DFT results

In2Ti3Mg3 in Amm2 by DFT-PBEsol → unit-cell parameter a 4.736 Å, unit-cell parameter b 6.109 Å, c-axis length 10.56 Å, density ρ 4.850 g/cm³, ⟨dNN⟩ 2.878 Å
InZnAgBa in R3m by optB88-vdW → formation energy from the elements -0.28 eV atom⁻¹
Ta4CP2N in P-3m1, with the lattice vectors of V4CP2N by vdW-DF3-opt2 → DOS near EF (about ±0.2 eV) 0.380 states/eV per atom
Ga3Ru2Ca in P6/mmm by PET-MAD-S 1.6 (machine-learned potential) → K0 116 GPa
ZnPb3Se2Te2 in R3m by rev-vdW-DF2 (remark: doubtful: it includes the strain energy of another functional's geometry) → formation energy from the elements -0.44 eV atom⁻¹
cubic double perovskite TaAlSr2O6, -1.2% strain applied along the [001] axis by DFT (LDA) → average volume per atom 11.3 Å3/atom
MoYN3 in Cmcm by r2SCAN+SOC → calculated Eg (direct) 1.161 eV
Li3YP2 in P-3m1 by DFT-r2SCAN → orientationally averaged effective hole mass (harmonic average) 0.338 m_0
ScSbV2O8 in P2 by DFT-PBEsol → lowest zone-centre optic mode frequency (negative when imaginary) 21.39 cm-1, direction-averaged optical dielectric constant 3.638, static refractive index n(0) averaged over directions 1.907
Zr2SiAsTe2 in P-4m2, ε_biax = +0.75% in the (001) plane by HSE06+D3(BJ) → calculated band gap Eg 0.00 eV
PtAgCu3 in R3m by DFT-r2SCAN → lowest zone-centre optic mode frequency (negative when imaginary) 47.20 cm-1
Sc2PtGa3 in P3m1 by r2SCAN+SOC → DOS near EF (about ±0.2 eV) 0.518 states/eV per atom
Sc3In2N5 in I4/mmm by DFT (LDA) → lowest zone-centre optic mode frequency (negative when imaginary) 96.86 cm-1
RuIrW2 in Cmmm by BEEF-vdW → DOS near EF (about ±0.2 eV) 0.766 states/eV per atom, orientationally averaged unscreened plasma frequency 7.732 eV, direction-averaged ρλ 5.790 10⁻¹⁶ Ω m²
BiSeO in I4/mmm by DFT-PBEsol → Hill shear modulus 19.16 GPa, Young's modulus (Voigt–Reuss–Hill average) 53.11 GPa, C11 131.8 GPa, C12 78.77 GPa, C13 43.15 GPa, C33 114.0 GPa
MoRuIrO6 in P3m1, -0.5% biaxial strain in the (0001) plane by DFT-r2SCAN → average volume per atom 9.6 Å3/atom
MoAg2BaS4 in I222 by BEEF-vdW (remark: not the ground state) → net magnetization 0.25 Bohr magnetons per atom
SrBaK2I6 in R3, under biaxial strain of -1.5% in the (0001) plane, other dimensions fixed by HSE06+BSE → index of refraction at 589 nm (excitons included) 2.010
Al5ScN6 in P3m1 by DFT-r2SCAN → orientationally averaged effective hole mass (harmonic average) 1.415 m_0
InIrNb in P-62m by DFT-r2SCAN → density ρ 12.86 g/cm³, ⟨dNN⟩ 2.779 Å, unit-cell parameter a 7.753 Å, c-axis length 2.975 Å, ⟨d⟩ from the In site to its 12 NNs 2.913 Å
FePdOTe in P4/nmm, P = 4.5 GPa by PBEsol+SOC → DOS near EF (about ±0.2 eV) 0.788 states/eV per atom, largest local spin magnetic moment μ_spin 2.724 Bohr magnetons, maximum magnitude of the site-projected orbital moment 0.033 Bohr magnetons
CuAuK2Te2 in C2/m by DFT (LDA) → formation energy from the elements -0.54 eV atom⁻¹
BaSeSO6 in R3 by rVV10 → formation energy from the elements -1.47 eV atom⁻¹
CsH in R3m by DFT-r2SCAN → lowest zone-centre optic mode frequency (negative when imaginary) 35.84 cm-1, direction-averaged optical dielectric constant 2.904, static refractive index n(0) averaged over directions 1.704, signed birefringence (nε − nω) 0.031; vs expt.: CsH (Fm-3m): refractive index = 1.28 (at 589 nm)
In3GaAl2As6 in Pmm2 by SOGGA11-X → calculated band gap Eg 2.90 eV
chalcopyrite ZnSiP2 in I-42d by PET-OMat-S (machine-learned potential) → average volume per atom 19.3 Å3/atom
Cs4RbCuO2S in P4/mmm by DFT-HSE06 → electron band mass 0.54 m_0
CdPd3 in Pm-3m by DFT-HSE06 (remark: without LO-TO splitting) → highest-frequency Γ mode without LO–TO splitting 196 cm-1
HgMg3S4 in Cmmm, shear strain of +3.6% between the [100] and [010] directions by DFT-r2SCAN → strain energy per atom 3.511 meV per atom, shear component of the stress tensor 1.676 GPa
MoO3 in P63 by DFT-r2SCAN (remark: doubtful: two programs disagree under PBEsol) → signed birefringence (nε − nω) -0.105
Mg4CsAs3 in P4/mmm by DFT (LDA) → orientationally averaged effective hole mass (harmonic average) 0.382 m_0
GaAuZr2 in P4/mmm by DFT-PBEsol → density ρ 10.09 g/cm³, ⟨dNN⟩ 2.920 Å, unit-cell parameter a 3.048 Å, c-axis length 7.955 Å, ⟨d⟩ from the Ga site to its 12 NNs 2.955 Å